hybrid DFT (HSE06) gives ordered Sn0.5Ge0.5O2 (space group P2/c) a calculated band gap E_g of 2.95 eV.
DFT (PBE) gives the (010) surface of In2Hf2O7 (space group C2/m) (4.5 Å film) a calculated band gap E_g of 2.44 eV.
DFT (r2SCAN) gives ZrTiN2 (space group P-6m2) (remark: doubtful: it includes the strain energy of another functional's geometry) a formation energy per atom of -1.84 eV per atom.
DFT (PBEsol) predicts that the (010) face of gold gallium oxide (AuGaO3) (space group Cc) (6.3 Å thick film) has an ionization potential (IP) of 6.53 eV.
DFT (PBE) predicts that the (010) face of indium gallium arsenide (InGa2As3) (space group Cmc21) (7.1 Å thick film) has a conduction band minimum below the vacuum level of 3.87 eV.
DFT (PBEsol) gives dicobalt germanide (space group Pnma) a volume per atom of 11.2 Å3/atom.
DFT (PBEsol) predicts that the (100) face of tantalum vanadium nitride (TaVN2) (space group Imm2) (8.6 Å thick film) has a mean density of states in a window of roughly ±0.2 eV centred on E_F of 0.649 states/eV per atom.
hybrid DFT (HSE06) gives a sheet of GeSSe (space group P3m1) (2 layers) (remark: doubtful: the step to a band edge, which was taken from another method's bands, may not hold here) a conduction band minimum below the vacuum level of 5.89 eV.